Simulation summary

A sheet of VSeTe (P-3m1) (3 layers) was studied in rev-vdW-DF2, where its density of states at the Fermi level equals 0.232 states/eV per atom, its spin polarisation near the Fermi level equals -28.52 % and its maximum local spin moment equals 0.893 Bohr magnetons.
The (100) facet of Cu2NI (C2) (slab thickness = 7.0 Å) was studied in RPBE, where its surface energy σ equals 0.15 J m-2.
Arsenic on the oxygen site (As_O) in corundum-type Ga2O3 (8.33% As-doped) was studied in HSE06@PBE (remark: doubtful), where its calculated maximum gap around the Fermi energy equals 0.934 eV. As measured, undoped Ga2O3 (α, corundum, R-3c) has a band gap of 5.1 eV.
A (0001) film of TaGe2 (about 9 Å thick, with Si for the outermost Ge) was studied in DFT-PBEsol, where its E_vac − E_F equals 4.41 eV.
Within DFT-PBE, ZnMgSr4B4O12 (C2/m) is found to have an average volume per atom of 11.8 Å3/atom.
Selenium on the sulfur site (Se_S) (site 2 of 3) in wittichenite BiCu3S3 (substituted fraction x = 1/12) was studied in DFT-PBEsol, where its calculated maximum gap around the Fermi energy equals 0.595 eV and its calculated electronic gap between occupied and empty levels equals 0.595 eV. Experiment gives undoped BiCu3S3 (P212121) a band gap of 1.2 eV (indirect, approximate, optical absorption).
A (100) surface slab of ZnLaSbO (thickness ≈ 8 Å, indices referred to the ordered cell, P substituted for the outermost Sb) was studied in WC, where its electron affinity equals 2.19 eV.
Within DFT (LDA), the (001) surface of HfO2 (Pbca) (15.3 Å film) is found to have an electron affinity of 4.06 eV. In experiments on HfO2 (phase not stated), the electron affinity is 2.7 eV.
Nickel on the silicon site (Ni_Si) in Ru2CeSi2 (I4/mmm) (25% Ni-doped) was studied in DFT-PBEsol (remark: doubtful), where its density of states N(E) averaged over approximately E_F ± 0.4 eV equals 1.376 states/eV per atom and its maximum local spin moment equals 0.000 Bohr magnetons.
Within DFT-PBE, the (100) facet of B27 TiSi (slab thickness = 6.5 Å) (remark: doubtful: it includes the strain energy of another functional's geometry) is found to have a surface energy σ of 2.34 J m-2.
Phosphorus on the nitrogen site (P_N) in Zr2CN (R-3m) (substituted fraction x = 1/7) was studied in MACE-MPA-0 (machine-learned potential), where its ΔE_sub equals 2.21 eV.
A neutral antimony-site vacancy (V_Sb) (site 2 of 2) in Sb6Se2Te7 (C2/m) (30-atom supercell, referenced to the pure elements) was studied in r2SCAN+D4 (remark: doubtful: it includes the strain energy of another functional's geometry), where its formation enthalpy equals 1.46 eV.